r²SCAN predicts that a Si vacancy near the interface of SiO2 on the (1-100) face of 4H-SiC (1.1 Å into the 4H-SiC from interface 2, at a site bonded to 3 C + 1 O) (remark: one site in one model; shallow levels aren't counted; the defect moves or rebonds away from this site; includes a wider rearrangement of the stack; its rebonding leaves an atom further out short of a bond; a broken-symmetry spin state) has a thermodynamically stable charge state with EF at the 4H-SiC valence band maximum of 2 e and an equilibrium defect charge with EF aligned to the bottom of the conduction band of 4H-SiC of -3 e.